Calculated properties

When a pair made of a N dopant on an O site and a La dopant on a Zr site in monoclinic ZrO₂ [#14] (charge +3, spin 1/2, on the O site with 3 Zr at a mean 2.09 Å, about C1 symmetry, nucleus: Zr with 7 O at 2.04 to 2.31 Å, 3.08 Å from the atom with the most spin) is calculated with PBEsol on HSE06 geometries (remark: the isotropic part lacks core polarization), the ⁹¹Zr anisotropic hyperfine coupling constant b (A∥ = a + 2b) is -2.93 MHz.

When a pair made of an O-site vacancy and a La dopant on a Hf site in ordered Hf₀.₅Zr₀.₅O₂ [#7] (polar orthorhombic phase, Hf and Zr in alternate (001) planes, charge 0, spin 1/2, on the O site with 2 Hf and 1 Zr at a mean 2.11 Å, about C1 symmetry, nucleus: Zr with 7 O at 2.04 to 2.27 Å, 3.53 Å from the atom with the most spin) is calculated with r2SCAN on HSE06 geometries (remark: the isotropic part lacks core polarization; in a test radical the isotropic part was over 25% off the all-electron value), the ⁹¹Zr anisotropic hyperfine coupling constant b (A∥ = a + 2b) is -0.67 MHz.